Q: What does r2SCAN+rVV10 give for BBr₂C₉Cl₅F₂N₂ (P1̄)?
A: The electron effective mass mn* (density of states) is 6.5 m_e, the Nc at 300 K is 4.2e+20 cm^-3, the energy separation to the next conduction band is 0.02 eV, the effective mass of holes is 9.0 m_e, the mh* (DOS) is 7.8 m_e and the effective density of states at the valence band edge at 300 K is 5.5e+20 cm^-3.

Task: estimate the r2SCAN+U result for NiO₆Sr₂Ti (Fm3̄m).
Answer: electron effective mass mn* (density of states) 4.1 m_e, Nc at 300 K 2.1e+20 cm^-3, energy separation to the next conduction band 0.00 eV, effective mass of holes 1.8 m_e, mh* (DOS) 5.2 m_e and effective density of states at the valence band edge at 300 K 3e+20 cm^-3

Q: What does r2SCAN+rVV10 give for As₂Mg₂Sr (P3̄m1)?
A: The electron effective mass mn* (density of states) is 1.4 m_e, the Nc at 300 K is 4.2e+19 cm^-3, the energy separation to the next conduction band is 1.36 eV, the effective mass of holes is 0.63 m_e, the mh* (DOS) is 1.5 m_e and the effective density of states at the valence band edge at 300 K is 4.4e+19 cm^-3.

Q: What does r2SCAN+rVV10 give for C₁₂H₁₂Br₂Cl₂CuN₂ (P1̄)?
A: The electron effective mass mn* (density of states) is 12 m_e, the Nc at 300 K is 1e+21 cm^-3, the E(next same-spin CB) − E(lowest CB) is 1.34 eV, the ΔE from CBM to opposite-spin CBM is 1.35 eV, the effective mass of holes is 50 m_e and the mh* (DOS) is 11 m_e.

Task: estimate the r2SCAN+U result for Cr₃NiO₂₄P₆Te₂ (P1).
Answer: electron effective mass mn* (density of states) 14 m_e, Nc at 300 K 1.4e+21 cm^-3, E(next same-spin CB) − E(lowest CB) 0.56 eV, ΔE from CBM to opposite-spin CBM 0.28 eV, effective mass of holes 28 m_e and mh* (DOS) 7.6 m_e

Q: What does r2SCAN+rVV10 give for K2TiI2Br4 (C2/m)?
A: The electron effective mass mn* (density of states) is 6.8 m_e, the Nc at 300 K is 4.5e+20 cm^-3, the energy separation to the next conduction band is 0.00 eV, the effective mass of holes is 1.9 m_e, the mh* (DOS) is 4.7 m_e and the effective density of states at the valence band edge at 300 K is 2.5e+20 cm^-3.

Q: What does r2SCAN+rVV10 give for K₂Se₆Tb₂Zr (C2/m)?
A: The electron effective mass mn* (density of states) is 1.2 m_e, the Nc at 300 K is 3.2e+19 cm^-3, the energy separation to the next conduction band is 0.27 eV, the effective mass of holes is 0.65 m_e, the mh* (DOS) is 1.3 m_e and the effective density of states at the valence band edge at 300 K is 3.6e+19 cm^-3.

Q: What does r2SCAN meta-GGA give for F₆KNaSn₂ (R3)?
A: The electron effective mass mn* (density of states) is 1.7 m_e, the Nc at 300 K is 5.4e+19 cm^-3, the energy separation to the next conduction band is 0.38 eV, the effective mass of holes is 5.8 m_e, the mh* (DOS) is 11 m_e and the effective density of states at the valence band edge at 300 K is 8.7e+20 cm^-3.

Q: What does r2SCAN+rVV10 give for C₁₀H₁₂N₂OS₂ (P1̄)?
A: The electron effective mass mn* (density of states) is 5.7 m_e, the Nc at 300 K is 3.4e+20 cm^-3, the energy separation to the next conduction band is 0.00 eV, the effective mass of holes is 2.4 m_e, the mh* (DOS) is 4.0 m_e and the effective density of states at the valence band edge at 300 K is 2e+20 cm^-3.

Task: estimate the r2SCAN+rVV10 result for Ag₂I₄KLi (I222).
Answer: electron effective mass mn* (density of states) 0.45 m_e, Nc at 300 K 7.6e+18 cm^-3, energy separation to the next conduction band 1.94 eV, effective mass of holes 0.54 m_e, mh* (DOS) 0.55 m_e and effective density of states at the valence band edge at 300 K 1e+19 cm^-3

Q: What does r2SCAN+rVV10 give for KLiTe₃Ti (P2₁/m)?
A: The electron effective mass mn* (density of states) is 1.7 m_e, the Nc at 300 K is 5.6e+19 cm^-3, the energy separation to the next conduction band is 0.09 eV, the effective mass of holes is 0.26 m_e, the mh* (DOS) is 1.2 m_e and the effective density of states at the valence band edge at 300 K is 3.4e+19 cm^-3.

Q: What does r2SCAN+rVV10 give for ScHCl2 (P63/mmc)?
A: The electron effective mass mn* (density of states) is 9.7 m_e, the Nc at 300 K is 7.5e+20 cm^-3, the energy separation to the next conduction band is 0.00 eV, the effective mass of holes is 1.3 m_e, the mh* (DOS) is 1.5 m_e and the effective density of states at the valence band edge at 300 K is 4.7e+19 cm^-3.

Q: What does r2SCAN meta-GGA give for ruarsite (AsRuS)?
A: The electron effective mass mn* (density of states) is 1.9 m_e, the Nc at 300 K is 6.4e+19 cm^-3, the energy separation to the next conduction band is 0.06 eV, the effective mass of holes is 1.2 m_e, the mh* (DOS) is 2.7 m_e and the effective density of states at the valence band edge at 300 K is 1.1e+20 cm^-3.

Q: What does r2SCAN+rVV10 give for Rb2K2HgSb2 (R-3m)?
A: The electron effective mass mn* (density of states) is 0.27 m_e, the Nc at 300 K is 3.5e+18 cm^-3, the energy separation to the next conduction band is 1.18 eV, the effective mass of holes is 2.3 m_e, the mh* (DOS) is 5.5 m_e and the effective density of states at the valence band edge at 300 K is 3.3e+20 cm^-3.

Task: estimate the r2SCAN+rVV10 result for Na2In3GaBr6 (C2/m).
Answer: electron effective mass mn* (density of states) 0.62 m_e, Nc at 300 K 1.2e+19 cm^-3, energy separation to the next conduction band 0.24 eV, effective mass of holes 0.45 m_e, mh* (DOS) 0.68 m_e and effective density of states at the valence band edge at 300 K 1.4e+19 cm^-3

Task: estimate the r2SCAN meta-GGA result for CuF₆Li₂ (Pnnm).
Answer: electron effective mass mn* (density of states) 17 m_e, Nc at 300 K 1.7e+21 cm^-3, E(next same-spin CB) − E(lowest CB) 0.00 eV, effective mass of holes 31 m_e, mh* (DOS) 21 m_e and effective density of states at the valence band edge at 300 K 2.4e+21 cm^-3

Task: estimate the r2SCAN+rVV10 result for Br₆LaNaPb (P3̄1c).
Answer: electron effective mass mn* (density of states) 12 m_e, Nc at 300 K 1.1e+21 cm^-3, energy separation to the next conduction band 0.00 eV, effective mass of holes 0.77 m_e, mh* (DOS) 0.71 m_e and effective density of states at the valence band edge at 300 K 1.5e+19 cm^-3

Task: estimate the r2SCAN meta-GGA result for KHTeOF4 (P21).
Answer: electron effective mass mn* (density of states) 1.8 m_e, Nc at 300 K 5.8e+19 cm^-3, energy separation to the next conduction band 0.37 eV, effective mass of holes 9.5 m_e, mh* (DOS) 18 m_e and effective density of states at the valence band edge at 300 K 1.9e+21 cm^-3

Q: What does r2SCAN+U give for Li₃Mn₄O₈ (C2/m)?
A: The electron effective mass mn* (density of states) is 4.2 m_e, the Nc at 300 K is 2.2e+20 cm^-3, the E(next same-spin CB) − E(lowest CB) is 0.47 eV, the ΔE from CBM to opposite-spin CBM is 0.00 eV, the effective mass of holes is 3.5 m_e and the mh* (DOS) is 3.8 m_e.

Q: What does r2SCAN meta-GGA give for LaIrH6 (R-3m)?
A: The electron effective mass mn* (density of states) is 3.4 m_e, the Nc at 300 K is 1.6e+20 cm^-3, the energy separation to the next conduction band is 0.00 eV, the effective mass of holes is 7.8 m_e, the mh* (DOS) is 22 m_e and the effective density of states at the valence band edge at 300 K is 2.6e+21 cm^-3.

Task: estimate the r2SCAN meta-GGA result for H₂ILaO₂ (P2₁/m).
Answer: electron effective mass mn* (density of states) 2.7 m_e, Nc at 300 K 1.1e+20 cm^-3, energy separation to the next conduction band 0.10 eV, effective mass of holes 1.4 m_e, mh* (DOS) 2.4 m_e and effective density of states at the valence band edge at 300 K 9.5e+19 cm^-3

Task: estimate the r2SCAN+rVV10 result for CeNa₂Se₄U (P2/m).
Answer: electron effective mass mn* (density of states) 0.87 m_e, Nc at 300 K 2e+19 cm^-3, E(next same-spin CB) − E(lowest CB) 0.01 eV, effective mass of holes 5.5 m_e, mh* (DOS) 8.1 m_e and effective density of states at the valence band edge at 300 K 5.8e+20 cm^-3

Task: estimate the r2SCAN+U+rVV10 result for Cl₂I₂MnNa₂ (C2/m).
Answer: electron effective mass mn* (density of states) 5.4 m_e, Nc at 300 K 3.1e+20 cm^-3, E(next same-spin CB) − E(lowest CB) 0.16 eV, effective mass of holes 1.3 m_e, mh* (DOS) 3.3 m_e and effective density of states at the valence band edge at 300 K 1.5e+20 cm^-3

Q: What does r2SCAN+U+rVV10 give for BiCl₆KV (P3̄1c)?
A: The electron effective mass mn* (density of states) is 3.1 m_e, the Nc at 300 K is 1.4e+20 cm^-3, the E(next same-spin CB) − E(lowest CB) is 0.00 eV, the ΔE from CBM to opposite-spin CBM is 0.04 eV, the effective mass of holes is 17 m_e and the mh* (DOS) is 6.0 m_e.

Task: estimate the r2SCAN+U result for CuMn2Fe3(PO4)6 (P1).
Answer: electron effective mass mn* (density of states) 2.4 m_e, Nc at 300 K 9.3e+19 cm^-3, E(next same-spin CB) − E(lowest CB) 0.33 eV, ΔE from CBM to opposite-spin CBM 2.20 eV, effective mass of holes 4.7 m_e and mh* (DOS) 4.1 m_e

Task: estimate the r2SCAN+rVV10 result for C₈H₈N₂S₂ (P2₁/c).
Answer: electron effective mass mn* (density of states) 6.1 m_e, Nc at 300 K 3.8e+20 cm^-3, energy separation to the next conduction band 0.00 eV, effective mass of holes 4.9 m_e, mh* (DOS) 5.6 m_e and effective density of states at the valence band edge at 300 K 3.3e+20 cm^-3

Q: What does r2SCAN+U give for Br₈Ga₂PbU (P2/m)?
A: The electron effective mass mn* (density of states) is 8.6 m_e, the Nc at 300 K is 6.4e+20 cm^-3, the E(next same-spin CB) − E(lowest CB) is 0.11 eV, the ΔE from CBM to opposite-spin CBM is 0.98 eV, the effective mass of holes is 2.1 m_e and the mh* (DOS) is 2.3 m_e.

Task: estimate the r2SCAN meta-GGA result for NbFeRuAl (F-43m).
Answer: electron effective mass mn* (density of states) 0.44 m_e, Nc at 300 K 7.2e+18 cm^-3, energy separation to the next conduction band 0.38 eV, effective mass of holes 0.54 m_e, mh* (DOS) 1.2 m_e and effective density of states at the valence band edge at 300 K 3.2e+19 cm^-3

Q: What does r2SCAN meta-GGA give for BaO₆SnTe (P312)?
A: The electron effective mass mn* (density of states) is 0.47 m_e, the Nc at 300 K is 8.1e+18 cm^-3, the energy separation to the next conduction band is 2.86 eV, the effective mass of holes is 5.5 m_e, the mh* (DOS) is 18 m_e and the effective density of states at the valence band edge at 300 K is 1.9e+21 cm^-3.

Q: What does r2SCAN meta-GGA give for B₁₀Ba₂H₂Na₂O₁₉ (C2)?
A: The electron effective mass mn* (density of states) is 0.65 m_e, the Nc at 300 K is 1.3e+19 cm^-3, the energy separation to the next conduction band is 1.36 eV, the effective mass of holes is 17 m_e, the mh* (DOS) is 11 m_e and the effective density of states at the valence band edge at 300 K is 8.8e+20 cm^-3.

Q: What does r2SCAN+rVV10 give for NaNpRb₂Se₄ (P2/m)?
A: The electron effective mass mn* (density of states) is 5.7 m_e, the Nc at 300 K is 3.4e+20 cm^-3, the E(next same-spin CB) − E(lowest CB) is 0.04 eV, the effective mass of holes is 4.0 m_e, the mh* (DOS) is 6.9 m_e and the effective density of states at the valence band edge at 300 K is 4.6e+20 cm^-3.

Task: estimate the r2SCAN meta-GGA result for CrO₆TeZn (P3̄1c).
Answer: electron effective mass mn* (density of states) 12 m_e, Nc at 300 K 1e+21 cm^-3, E(next same-spin CB) − E(lowest CB) 0.00 eV, ΔE from CBM to opposite-spin CBM 1.27 eV, effective mass of holes 3.9 m_e and mh* (DOS) 4.8 m_e